{"formula": "thermal ALD of Ru on Ru(0001) from Ru(C6H6)(tmm), then O3, then H2", "case": "doses: 10 Pa for 2 s then 100 Pa for 10 s then 100 Pa for 10 s, with 5 s purges, tmm: trimethylenemethane", "xc": "a mean-field microkinetic model on RPBE//rev-vdW-DF2 (worse than guessing on published processes)", "remark": "this model missed its lab check; the model has no sink for the precursor's carbon, so any that stays limits growth; etching; that may be false, as this functional puts deposition too far uphill; etching may be this functional's error", "net Ru loading per cycle at T = 400 °C [atoms/nm²]": -1.1}